Calculated properties

Pb2Cd2SnS5 in R3m / HSEsol / calculated energy gap: 0.9 eV